Computed values

gas-phase dissociation TiCl3(hfac)⁺ → TiCl3⁺ + hfac, hfac: hexafluoroacetylacetonato by ωB97M-V//ωB97X-D3(BJ) (remark: not checked against measurements) -> dissociation energy at 0 K 2.68 eV
gas-phase dissociation Nb(iPr)F4⁻ → Nb(iPr)F3⁻ (rearranged) + F by ωB97M-V//ωB97X-D3(BJ) (remark: not checked against measurements; a ground state's spin is unsure) -> dissociation energy at 0 K 5.98 eV
gas-phase dissociation SnCl3(dmae)⁺ (rearranged) → SnCl3 + dmae⁺ (rearranged), dmae: 2-dimethylaminoethoxo by ωB97M-V//ωB97X-D3(BJ) (remark: not checked against measurements) -> dissociation energy at 0 K 0.15 eV
gas-phase dissociation MoCl3(NCMe)2⁻ (in loosely held pieces) → MoCl2(NCMe)2⁻ (rearranged) + Cl, NCMe: acetonitrile by ωB97M-V//ωB97X-D3(BJ) (remark: not checked against measurements; a ground state's spin is unsure; the ion may have a lower form) -> dissociation energy at 0 K 3.56 eV
gas-phase dissociation MgCp(CF3)⁻ → Mg(CF3)⁻ + Cp by ωB97M-V//ωB97X-D3(BJ) (remark: not checked against measurements) -> dissociation energy at 0 K 2.41 eV
gas-phase dissociation Hf(OMe)4(OMe2)⁺ (rearranged) → Hf(OMe)4 + Me2O⁺ by ωB97M-V//ωB97X-D3(BJ) (remark: not checked against measurements) -> dissociation energy at 0 K 2.21 eV
gas-phase dissociation SbCl3(thf)⁻ (in loosely held pieces) → SbCl2(thf)⁻ (as loosely held pieces) + Cl, thf: tetrahydrofuran by ωB97M-V//ωB97X-D3(BJ) (remark: not checked against measurements) -> dissociation energy at 0 K 3.25 eV
gas-phase dissociation MnCp(CO)2(CNMe)⁻ → MnCp(CO)2 + CNMe⁻ (as loosely held pieces), CNMe: methyl isocyanide by ωB97M-V//ωB97X-D3(BJ) (remark: not checked against measurements; the double hybrid and the other functionals disagree; a ground state's spin is unsure; the ion is at best metastable; a dipole-bound anion wouldn't show in this basis) -> dissociation energy at 0 K 1.81 eV
the gas-phase dissociation Se(NHMe)(NEtMe)⁺ → Se(NEtMe) + NHMe⁺ (rearranged) by ωB97M-V//ωB97X-D3(BJ) (remark: not checked against measurements; the ion is at best metastable) -> dissociation energy at 0 K 0.71 eV
gas-phase dissociation Nb(O)HEt2⁻ (rearranged) → Nb(O)Et2⁻ (rearranged) + H by ωB97M-V//ωB97X-D3(BJ) (remark: not checked against measurements; a ground state's spin is unsure) -> dissociation energy at 0 K 3.15 eV
gas-phase dissociation ScCl2(NHtBu)⁺ (rearranged) → ScCl2⁺ + NHtBu by ωB97M-V//ωB97X-D3(BJ) (remark: not checked against measurements) -> dissociation energy at 0 K 3.02 eV
gas-phase dissociation TaCl4(hfac)⁺ → TaCl4 + hfac⁺ (rearranged), hfac: hexafluoroacetylacetonato by ωB97M-V//ωB97X-D3(BJ) (remark: not checked against measurements) -> dissociation energy at 0 K 4.27 eV
gas-phase dissociation Ti(NMe2)3(O2CH)⁺ → Ti(NMe2)3⁺ + O2CH by ωB97M-V//ωB97X-D3(BJ) (remark: not checked against measurements) -> dissociation energy at 0 K 3.78 eV
gas-phase dissociation LaH(tBu)2⁻ (rearranged) → LaH(tBu)⁻ + tBu by ωB97M-V//ωB97X-D3(BJ) (remark: not checked against measurements) -> dissociation energy at 0 K 2.24 eV
gas-phase dissociation YCl3(NMe3)⁺ (in loosely held pieces) → YCl3⁺ + NMe3 by ωB97M-V//ωB97X-D3(BJ) (remark: not checked against measurements) -> dissociation energy at 0 K 3.36 eV
gas-phase dissociation CrO2(OiPr)2⁺ → CrO2(OiPr)⁺ (rearranged) + OiPr by ωB97M-V//ωB97X-D3(BJ) (remark: not checked against measurements; the double hybrid and the other functionals disagree; the ion is at best metastable) -> dissociation energy at 0 K 1.59 eV
gas-phase dissociation Hdmap⁺ → CH3CH(CH2)OH + NMe2⁺ (rearranged), parent molecule: 1-dimethylamino-2-propanol by ωB97M-V//ωB97X-D3(BJ) (remark: not checked against measurements) -> dissociation energy at 0 K 1.66 eV
gas-phase dissociation TiH(iPr)3⁻ → Ti(iPr)3⁻ (rearranged) + H by ωB97M-V//ωB97X-D3(BJ) (remark: not checked against measurements) -> dissociation energy at 0 K 3.31 eV
gas-phase dissociation La(NH2)(OiPr)2⁺ → La(OiPr)2⁺ + NH2 by ωB97M-V//ωB97X-D3(BJ) (remark: not checked against measurements) -> dissociation energy at 0 K 1.13 eV